First-principles data

Formula & Symmetry & Method & Mean atomic volume [Å³ per atom] \\
\hline
VTiTaGe3 & No. 44 & rev-vdW-DF2 & 17.2 \\